Relaxed structures from a DFT study of Pt on Si's site at the Frank partial of vacancy type in Si (Fd-3m)

They can include metastable forms and reference structures, such as a clean host or a free molecule. Learned potentials proposed many of the starting structures, and made any amorphous part.

The defect in the dipole's cell (PtSi615, charge -2), relaxed in r2SCAN:
616
Lattice="21.269 -20.057 -2.2998 19.0102 20.057 1.6686 0 0 15.3992" pbc="T T T"
Si 34.015 -6.037 -0.57
Si 34.014 -3.637 -0.582
Si 29.55 -3.102 -0.57
Si 36.252 -2.784 -0.6
Si 31.84 -7.045 -0.537
Si 22.985 -13.387 -0.357
Si 23.019 -11.036 -0.364
Si 29.705 -10.596 -0.442
Si 25.246 -10.162 -0.394
Si 25.282 -7.806 -0.397
Si 20.734 -7.298 -0.359
Si 27.467 -6.797 -0.44
Si 20.734 -4.992 -0.36
Si 27.496 -4.427 -0.413
Si 22.931 -4.215 -0.364
Si 18.614 -1.137 -0.378
Si 18.418 -17.28 -0.325
Si 20.694 -16.527 -0.337
Si 20.729 -14.177 -0.334
Si 16.174 -13.317 -0.293
Si 16.195 -10.957 -0.289
Si 18.475 -10.339 -0.326
Si 18.496 -8.021 -0.337
Si 14.017 -6.879 -0.292
Si 14.039 -4.545 -0.331
Si 16.345 -4.167 -0.348
Si 22.781 -1.934 -0.314
Si 11.755 -9.714 -0.189
Si 11.727 -7.326 -0.16
Si 24.893 -1.14 -0.226
Si 24.786 1.134 -0.198
Si 7.354 -6.054 -0.079
Si 7.388 -3.636 -0.038
Si 9.658 -2.886 -0.045
Si 0.555 0.391 0.033
Si 2.806 -0.381 0.051
Si 7.308 0.438 0.135
Si 27.03 1.401 0.057
Si 9.545 -0.349 0.244
Si 30.46 0.422 1.211
Si 32.862 -2.853 1.34
Si 13.187 -1.368 1.271
Si 32.757 -0.418 1.261
Si 39.679 -0.38 1.317
Si 37.426 0.392 1.3
Si 30.692 -6.308 1.386
Si 30.694 -3.874 1.362
Si 15.466 -1.139 1.425
Si 30.59 2.919 1.396
Si 32.858 3.671 1.381
Si 32.912 6.084 1.42
Si 26.36 -13.257 1.54
Si 26.388 -10.881 1.526
Si 28.566 -9.878 1.488
Si 28.595 -7.489 1.481
Si 24.117 -7.142 1.534
Si 24.14 -4.818 1.543
Si 26.303 -3.823 1.511
Si 15.44 1.126 1.524
Si 28.549 7.35 1.496
Si 28.518 9.738 1.525
Si 21.848 -17.289 1.584
Si 24.108 -16.491 1.575
Si 17.304 -14.13 1.622
Si 24.132 -14.128 1.565
Si 19.581 -13.428 1.595
Si 19.615 -11.089 1.594
Si 21.867 -10.321 1.566
Si 15.108 -10.089 1.644
Si 21.896 -7.99 1.56
Si 15.109 -7.745 1.628
Si 17.399 -7.237 1.591
Si 17.427 -4.939 1.578
Si 19.646 -4.223 1.569
Si 12.966 -3.654 1.593
Si 19.636 -1.917 1.557
Si 26.346 -1.522 1.555
Si 21.783 -1.152 1.61
Si 17.55 1.946 1.597
Si 23.962 4.171 1.647
Si 26.266 4.561 1.645
Si 26.262 6.894 1.615
Si 24.078 10.98 1.619
Si 24.089 13.342 1.63
Si 12.835 -10.638 1.72
Si 21.738 1.15 1.674
Si 17.362 4.224 1.674
Si 12.772 4.419 1.738
Si 19.563 5 1.662
Si 19.548 7.308 1.673
Si 14.987 7.806 1.714
Si 21.787 8.035 1.651
Si 15.015 10.166 1.721
Si 21.797 10.354 1.651
Si 17.244 11.042 1.69
Si 17.268 13.396 1.693
Si 19.525 14.187 1.669
Si 19.551 16.537 1.68
Si 21.826 17.292 1.669
Si 8.411 -6.998 1.829
Si 10.655 -6.368 1.79
Si 10.661 -3.949 1.837
Si 23.891 1.897 1.757
Si 12.797 6.797 1.756
Si 10.554 10.604 1.777
Si 3.968 -3.551 1.917
Si 6.241 -2.803 1.904
Pt 28.001 0.186 1.857
Si 3.986 2.8 1.95
Si 10.69 3.143 1.934
Si 6.223 3.66 1.939
Si 6.233 6.054 1.913
Si 8.412 7.056 1.88
Si 6.188 -0.389 2.034
Si 3.948 0.406 1.987
Si 10.566 0.677 2.225
Si 12.609 -0.119 3.137
Si 36.257 -2.787 3.243
Si 29.65 -0.761 3.213
Si 36.264 -0.392 3.201
Si 34.009 0.393 3.159
Si 31.841 -7.05 3.306
Si 34.018 -6.045 3.273
Si 34.022 -3.648 3.254
Si 29.599 -3.178 3.329
Si 34.001 2.814 3.285
Si 36.274 3.561 3.274
Si 29.704 -10.597 3.406
Si 27.465 -6.791 3.42
Si 27.496 -4.419 3.419
Si 16.467 -1.899 3.371
Si 14.228 1.582 3.442
Si 29.621 3.993 3.354
Si 29.626 6.401 3.4
Si 31.866 7.034 3.361
Si 18.422 -17.28 3.522
Si 20.697 -16.527 3.512
Si 20.731 -14.176 3.515
Si 22.987 -13.386 3.493
Si 23.021 -11.034 3.486
Si 18.479 -10.336 3.524
Si 25.248 -10.161 3.457
Si 18.504 -8.015 3.512
Si 25.283 -7.803 3.453
Si 20.744 -7.287 3.488
Si 20.752 -4.977 3.489
Si 14.039 -4.545 3.519
Si 16.346 -4.167 3.501
Si 22.955 -4.196 3.471
Si 22.885 -1.906 3.501
Si 18.612 -1.138 3.467
Si 25.036 -1.133 3.461
Si 18.562 1.162 3.523
Si 25.177 7.773 3.543
Si 25.169 10.116 3.535
Si 27.442 10.671 3.467
Si 16.176 -13.321 3.557
Si 16.197 -10.957 3.561
Si 14.018 -6.878 3.558
Si 25.038 1.132 3.631
Si 20.707 1.929 3.58
Si 27.328 3.673 3.589
Si 13.974 3.866 3.636
Si 20.662 4.236 3.58
Si 16.164 4.818 3.608
Si 22.881 4.952 3.567
Si 16.156 7.145 3.63
Si 22.889 7.252 3.571
Si 18.383 7.993 3.602
Si 18.397 10.327 3.609
Si 20.651 11.098 3.581
Si 13.892 13.266 3.646
Si 20.674 13.437 3.588
Si 16.12 14.139 3.62
Si 22.952 14.142 3.563
Si 16.136 16.503 3.618
Si 18.397 17.299 3.607
Si 11.756 -9.71 3.662
Si 11.728 -7.323 3.691
Si 11.659 7.493 3.693
Si 11.692 9.883 3.693
Si 13.871 10.888 3.651
Si 7.354 -6.053 3.77
Si 7.387 -3.635 3.812
Si 9.658 -2.886 3.805
Si 27.359 1.356 3.753
Si 9.553 6.322 3.804
Si 2.806 -0.381 3.9
Si 0.555 0.391 3.879
Si 7.359 2.874 3.867
Si 9.543 3.891 3.852
Si 7.306 0.438 3.984
Si 9.543 -0.349 4.093
Si 30.769 0.331 5.026
Si 13.184 -1.368 5.119
Si 32.987 -0.441 5.108
Si 37.424 0.392 5.139
Si 30.741 -3.934 5.227
Si 32.907 -2.877 5.192
Si 39.677 -0.379 5.161
Si 30.608 2.892 5.235
Si 32.872 3.652 5.231
Si 28.568 -9.883 5.34
Si 28.602 -7.496 5.332
Si 30.718 -6.348 5.256
Si 15.463 -1.138 5.272
Si 32.913 6.074 5.268
Si 28.552 7.358 5.344
Si 21.849 -17.289 5.434
Si 24.109 -16.491 5.425
Si 24.132 -14.128 5.415
Si 19.588 -13.421 5.445
Si 26.361 -13.259 5.391
Si 19.62 -11.081 5.444
Si 26.389 -10.883 5.377
Si 21.874 -10.311 5.415
Si 21.901 -7.977 5.41
Si 17.4 -7.237 5.439
Si 24.126 -7.127 5.385
Si 17.429 -4.938 5.425
Si 24.138 -4.796 5.394
Si 19.65 -4.221 5.413
Si 26.327 -3.839 5.375
Si 12.966 -3.653 5.442
Si 19.665 -1.914 5.383
Si 21.823 -1.152 5.418
Si 15.437 1.127 5.371
Si 17.547 1.946 5.439
Si 28.519 9.743 5.376
Si 17.312 -14.124 5.473
Si 15.106 -10.092 5.493
Si 15.109 -7.747 5.477
Si 26.129 -1.536 5.48
Si 21.783 1.15 5.482
Si 23.953 1.885 5.526
Si 17.362 4.226 5.521
Si 23.963 4.167 5.485
Si 26.256 4.582 5.493
Si 19.563 5.003 5.506
Si 26.263 6.913 5.467
Si 19.547 7.31 5.521
Si 21.786 8.037 5.497
Si 21.796 10.356 5.499
Si 17.243 11.043 5.538
Si 24.077 10.982 5.467
Si 24.088 13.343 5.478
Si 17.268 13.396 5.54
Si 19.525 14.187 5.518
Si 19.551 16.538 5.527
Si 21.826 17.293 5.517
Si 12.832 -10.645 5.568
Si 10.654 -6.366 5.641
Si 12.771 4.419 5.586
Si 12.796 6.798 5.604
Si 14.986 7.807 5.563
Si 15.014 10.167 5.569
Si 10.554 10.602 5.625
Si 8.41 -6.996 5.68
Si 10.661 -3.948 5.688
Si 8.412 7.056 5.73
Si 3.967 -3.55 5.766
Si 6.24 -2.802 5.754
Si 27.725 0.197 5.847
Si 3.948 0.406 5.836
Si 3.985 2.8 5.799
Si 10.689 3.144 5.783
Si 6.222 3.659 5.789
Si 6.233 6.054 5.762
Si 6.188 -0.389 5.884
Si 10.563 0.677 6.075
Si 29.704 -0.666 6.871
Si 12.607 -0.12 6.986
Si 34.092 0.401 7.041
Si 34.031 -6.052 7.13
Si 34.042 -3.656 7.114
Si 29.59 -3.142 7.122
Si 36.274 -2.79 7.099
Si 36.319 -0.395 7.075
Si 34.02 2.818 7.14
Si 36.289 3.568 7.126
Si 31.859 -7.071 7.172
Si 16.479 -1.897 7.208
Si 29.615 3.968 7.197
Si 29.618 6.39 7.244
Si 31.861 7.022 7.208
Si 22.989 -13.383 7.343
Si 23.023 -11.031 7.336
Si 29.707 -10.6 7.259
Si 25.251 -10.157 7.307
Si 25.286 -7.797 7.304
Si 20.738 -7.293 7.339
Si 27.475 -6.793 7.269
Si 20.738 -4.985 7.339
Si 27.508 -4.415 7.281
Si 16.347 -4.166 7.348
Si 22.94 -4.208 7.326
Si 18.628 -1.138 7.296
Si 14.224 1.583 7.288
Si 27.441 10.674 7.316
Si 18.428 -17.277 7.376
Si 20.701 -16.524 7.363
Si 20.734 -14.173 7.366
Si 16.176 -13.323 7.406
Si 16.195 -10.959 7.41
Si 18.477 -10.339 7.373
Si 18.498 -8.019 7.362
Si 14.018 -6.878 7.407
Si 14.04 -4.544 7.368
Si 22.79 -1.925 7.372
Si 24.904 -1.104 7.406
Si 18.581 1.163 7.351
Si 20.731 1.93 7.394
Si 27.31 3.683 7.424
Si 20.659 4.237 7.424
Si 22.877 4.949 7.407
Si 22.89 7.251 7.413
Si 25.174 7.784 7.391
Si 25.166 10.125 7.386
Si 20.65 11.099 7.429
Si 20.673 13.438 7.437
Si 22.951 14.144 7.411
Si 11.755 -9.713 7.51
Si 11.728 -7.324 7.539
Si 24.85 1.161 7.535
Si 13.973 3.867 7.485
Si 16.163 4.819 7.456
Si 16.155 7.146 7.479
Si 11.661 7.492 7.543
Si 18.382 7.995 7.45
Si 11.693 9.883 7.543
Si 18.396 10.328 7.457
Si 13.873 10.887 7.501
Si 13.894 13.264 7.494
Si 16.122 14.138 7.469
Si 16.14 16.502 7.465
Si 18.399 17.3 7.455
Si 7.353 -6.052 7.62
Si 7.386 -3.634 7.662
Si 9.657 -2.885 7.655
Si 2.804 -0.381 7.748
Si 0.554 0.391 7.727
Si 27.125 1.392 7.735
Si 7.36 2.874 7.717
Si 9.543 3.89 7.703
Si 9.553 6.322 7.654
Si 7.306 0.438 7.836
Si 9.544 -0.349 7.944
Si 30.724 0.354 8.836
Si 32.961 -0.424 8.934
Si 32.904 -2.864 9.034
Si 13.194 -1.368 8.965
Si 39.696 -0.38 9.022
Si 37.453 0.395 9.008
Si 30.714 -6.318 9.089
Si 30.723 -3.885 9.054
Si 15.475 -1.138 9.114
Si 30.605 2.902 9.089
Si 32.874 3.651 9.082
Si 32.912 6.072 9.118
Si 26.363 -13.256 9.24
Si 26.391 -10.879 9.227
Si 28.572 -9.879 9.189
Si 28.607 -7.489 9.183
Si 24.122 -7.133 9.236
Si 24.124 -4.805 9.246
Si 26.314 -3.854 9.227
Si 19.622 -1.918 9.242
Si 15.444 1.128 9.208
Si 28.548 7.352 9.192
Si 28.518 9.74 9.222
Si 21.85 -17.288 9.287
Si 24.11 -16.49 9.276
Si 17.308 -14.126 9.324
Si 24.134 -14.126 9.266
Si 19.586 -13.423 9.296
Si 19.618 -11.083 9.294
Si 21.872 -10.314 9.265
Si 15.103 -10.095 9.343
Si 21.896 -7.98 9.261
Si 15.105 -7.75 9.326
Si 17.395 -7.24 9.289
Si 17.422 -4.942 9.275
Si 19.641 -4.224 9.266
Si 12.967 -3.653 9.291
Si 21.765 -1.148 9.291
Si 17.555 1.946 9.271
Si 23.941 4.19 9.342
Si 26.244 4.581 9.339
Si 26.257 6.913 9.311
Si 21.785 8.035 9.342
Si 21.795 10.356 9.346
Si 24.073 10.989 9.316
Si 24.086 13.348 9.328
Si 12.829 -10.648 9.417
Si 26.077 -1.561 9.361
Si 21.698 1.153 9.351
Si 23.836 1.919 9.434
Si 17.36 4.224 9.367
Si 12.773 4.419 9.437
Si 19.56 5.002 9.353
Si 19.546 7.309 9.367
Si 14.988 7.806 9.414
Si 15.015 10.166 9.42
Si 17.244 11.042 9.389
Si 17.269 13.395 9.391
Si 19.525 14.187 9.368
Si 19.551 16.538 9.378
Si 21.826 17.292 9.368
Si 8.41 -6.997 9.528
Si 10.655 -6.367 9.489
Si 10.661 -3.948 9.536
Si 12.797 6.797 9.456
Si 10.563 10.587 9.484
Si 3.967 -3.55 9.618
Si 6.24 -2.802 9.605
Si 3.985 2.799 9.65
Si 10.691 3.143 9.633
Si 6.222 3.658 9.639
Si 6.233 6.053 9.613
Si 8.413 7.053 9.582
Si 6.184 -0.389 9.735
Si 27.684 0.144 9.719
Si 3.943 0.406 9.688
Si 10.572 0.675 9.925
Si 29.697 -0.659 10.702
Si 12.62 -0.118 10.834
Si 36.266 -2.787 10.947
Si 36.301 -0.392 10.919
Si 34.064 0.402 10.887
Si 31.848 -7.048 11.016
Si 34.025 -6.043 10.978
Si 34.03 -3.646 10.965
Si 29.58 -3.132 10.971
Si 34.014 2.818 10.994
Si 36.285 3.566 10.976
Si 29.708 -10.6 11.107
Si 27.473 -6.79 11.119
Si 27.5 -4.41 11.136
Si 16.464 -1.9 11.065
Si 14.242 1.582 11.136
Si 29.606 3.971 11.051
Si 29.613 6.39 11.095
Si 31.857 7.02 11.058
Si 18.42 -17.279 11.229
Si 20.696 -16.526 11.214
Si 20.73 -14.175 11.216
Si 22.987 -13.385 11.193
Si 23.022 -11.032 11.186
Si 18.473 -10.341 11.223
Si 25.25 -10.158 11.157
Si 18.494 -8.022 11.212
Si 25.284 -7.798 11.155
Si 20.733 -7.297 11.19
Si 20.731 -4.99 11.19
Si 14.037 -4.547 11.218
Si 16.342 -4.169 11.199
Si 22.93 -4.213 11.181
Si 22.754 -1.932 11.228
Si 18.607 -1.138 11.162
Si 18.535 1.162 11.21
Si 25.167 7.787 11.236
Si 25.164 10.127 11.23
Si 27.441 10.671 11.165
Si 16.172 -13.323 11.256
Si 16.192 -10.961 11.26
Si 14.015 -6.88 11.257
Si 24.86 -1.112 11.277
Si 20.672 1.934 11.263
Si 27.297 3.685 11.265
Si 13.976 3.865 11.335
Si 20.648 4.241 11.276
Si 16.166 4.816 11.307
Si 22.863 4.963 11.268
Si 16.158 7.144 11.329
Si 22.881 7.261 11.267
Si 18.385 7.992 11.302
Si 18.397 10.326 11.308
Si 20.651 11.096 11.28
Si 20.673 13.436 11.288
Si 16.127 14.136 11.323
Si 22.95 14.144 11.264
Si 16.146 16.5 11.323
Si 18.404 17.299 11.309
Si 11.753 -9.715 11.359
Si 11.726 -7.327 11.389
Si 24.812 1.155 11.381
Si 11.663 7.487 11.398
Si 11.698 9.875 11.401
Si 13.876 10.884 11.355
Si 13.899 13.262 11.352
Si 7.354 -6.054 11.47
Si 7.387 -3.636 11.511
Si 9.658 -2.886 11.504
Si 9.555 6.318 11.504
Si 2.804 -0.381 11.606
Si 0.554 0.392 11.591
Si 27.084 1.396 11.568
Si 7.361 2.873 11.567
Si 9.545 3.888 11.553
Si 7.308 0.437 11.683
Si 9.546 -0.349 11.792
Si 30.693 0.372 12.695
Si 13.19 -1.367 12.819
Si 32.93 -0.415 12.786
Si 30.703 -6.308 12.939
Si 30.705 -3.87 12.918
Si 32.887 -2.854 12.885
Si 39.67 -0.378 12.877
Si 37.412 0.393 12.87
Si 30.595 2.906 12.941
Si 32.865 3.653 12.933
Si 28.57 -9.882 13.035
Si 28.605 -7.494 13.031
Si 15.469 -1.138 12.974
Si 32.908 6.072 12.968
Si 28.544 7.35 13.044
Si 21.848 -17.289 13.135
Si 24.108 -16.491 13.124
Si 24.132 -14.128 13.115
Si 19.582 -13.425 13.145
Si 26.361 -13.258 13.089
Si 19.616 -11.085 13.143
Si 26.39 -10.882 13.076
Si 21.87 -10.315 13.115
Si 21.894 -7.982 13.11
Si 17.393 -7.242 13.14
Si 24.119 -7.132 13.086
Si 17.419 -4.944 13.125
Si 24.125 -4.803 13.099
Si 19.638 -4.227 13.118
Si 26.31 -3.843 13.083
Si 12.967 -3.653 13.142
Si 19.62 -1.92 13.1
Si 15.442 1.127 13.073
Si 17.551 1.946 13.146
Si 28.516 9.738 13.072
Si 17.303 -14.128 13.174
Si 15.101 -10.096 13.193
Si 15.103 -7.751 13.176
Si 26.052 -1.552 13.215
Si 21.762 -1.152 13.16
Si 21.672 1.148 13.195
Si 17.361 4.224 13.223
Si 23.935 4.184 13.19
Si 26.234 4.591 13.183
Si 19.561 5.002 13.212
Si 26.25 6.917 13.151
Si 19.546 7.309 13.222
Si 21.785 8.037 13.201
Si 21.795 10.356 13.2
Si 17.245 11.041 13.241
Si 24.076 10.981 13.169
Si 24.088 13.343 13.179
Si 17.27 13.395 13.245
Si 19.526 14.186 13.22
Si 19.552 16.537 13.232
Si 21.826 17.292 13.221
Si 12.827 -10.649 13.266
Si 10.655 -6.368 13.34
Si 23.803 1.912 13.279
Si 12.775 4.415 13.288
Si 12.8 6.793 13.308
Si 14.99 7.804 13.265
Si 15.017 10.165 13.273
Si 10.557 10.601 13.328
Si 8.41 -6.999 13.378
Si 10.662 -3.949 13.387
Si 8.414 7.053 13.429
Si 3.969 -3.552 13.468
Si 6.242 -2.803 13.454
Si 3.951 0.406 13.538
Si 3.987 2.8 13.5
Si 10.691 3.142 13.484
Si 6.223 3.659 13.488
Si 6.234 6.053 13.462
Si 6.19 -0.39 13.584
Si 27.615 0.19 13.561
Si 10.567 0.675 13.775
Si 29.613 -0.637 14.551
Si 12.611 -0.121 14.687
Si 36.244 -0.388 14.786
Si 33.979 0.398 14.778
Si 33.997 2.819 14.849
Si 36.273 3.562 14.826
Si 16.469 -1.898 14.921
Si 29.581 3.963 14.903
Si 29.607 6.382 14.945
Si 31.85 7.019 14.908
Si 14.23 1.581 14.993
Si 27.442 10.67 15.016
Si 18.563 1.164 15.077
Si 20.708 1.93 15.14
Si 27.269 3.664 15.089
Si 20.658 4.237 15.132
Si 22.876 4.954 15.127
Si 22.888 7.253 15.121
Si 25.175 7.772 15.095
Si 25.168 10.116 15.085
Si 20.652 11.097 15.132
Si 20.675 13.436 15.139
Si 22.952 14.142 15.113
Si 13.976 3.864 15.188
Si 16.165 4.816 15.16
Si 16.157 7.144 15.181
Si 11.661 7.492 15.244
Si 18.384 7.992 15.154
Si 11.693 9.883 15.246
Si 18.398 10.326 15.16
Si 13.872 10.889 15.204
Si 13.892 13.268 15.202
Si 16.121 14.139 15.173
Si 16.136 16.505 15.174
Si 18.396 17.3 15.16
Si 7.361 2.874 15.416
Si 9.544 3.89 15.402
Si 9.554 6.322 15.354
